DFT-HSE06 gives tetragonal SnIn2Se4 (P-42m, tetragonal) a computed min. direct gap of 1.52 eV, a computed band gap with SOC of 0.71 eV and a computed smallest direct gap including spin–orbit coupling (SOC) of 1.50 eV.
r²SCAN + SOC gives trigonal Bi2O2S (P-3m1, trigonal) a spin splitting of the valence band of 0.00 meV, a linear-in-k valence-band spin-splitting parameter of 0.00 eV Å, a spin splitting Δ_CB of 0.00 meV and a spin-splitting parameter α of the conduction band of 0.00 eV Å.
DFT-r2SCAN gives monoclinic Al5In (C2/m, monoclinic) a reflectance at 450 nm of 92 %, a reflectance at 550 nm of 91 %, a reflectance at 633 nm of 91 % and a reflectance at 650 nm of 91 %.
DFT-r2SCAN predicts that hexagonal InZnBa (P-6m2, hexagonal) has an unscreened free-carrier plasma energy ħω_p of 3.42 eV, a smallest principal value of unscreened ħω_p of 2.57 eV, a lowest bulk plasmon energy of 9.52 eV, a negative of the ratio of the real to the imaginary part of the permittivity at 633 nm of 0.57, an absorptance averaged over the solar spectrum in the opaque limit of 45 % and a light transmittance τ_v of a 10 nm layer of 47 %.
r²SCAN+rVV10 gives C21H15NS (P-1) an effective mass of holes at 17° to the ac-plane normal of 6.7 m_e, an effective mass of holes at an angle of 15° to [101] of 18 m_e and an effective mass of holes at an angle of 26° to [10−1] of 46 m_e.
r²SCAN+rVV10 predicts that the 119Sn Mössbauer spectrum of CsRbSn2Sb2 (P3m1) has a mean IS (vs. CaSnO3 or SnO2) of 2.44 mm/s.
DFT-r2SCAN predicts that tetragonal Zn5Au4 (I4/mmm, tetragonal) has an unscreened free-carrier plasma energy ħω_p of 8.41 eV, a negative of the ratio of the real to the imaginary part of the permittivity at 633 nm of 1.5, an absorptance averaged over the solar spectrum in the opaque limit of 18 %, a light transmittance τ_v of a 10 nm layer of 24 %, a width of the energy range where the principal components of Re ε differ in sign of 0.00 eV and an average imaginary part of the interband relative permittivity (800–2500 nm) of 32.
DFT-r2SCAN gives orthorhombic YbLaS3 (Cmcm, orthorhombic) an elastic constant C44 of 30.2 GPa, an elastic constant C55 of 30.7 GPa and an elastic constant C66 of 37.9 GPa.